ScYO3 [#148], T = 300 K; r2SCAN; frequency below which heat is carried in 100 nm grains (50%) 94 cm-1; frequency below which heat is carried in 100 nm grains (90%) 271 cm-1
Rb4CaBr6 [R-3c], at 300 K; r²SCAN+rVV10; frequency below which heat is carried in 100 nm grains (50%) 28 cm-1; frequency below which heat is carried in 100 nm grains (90%) 81 cm-1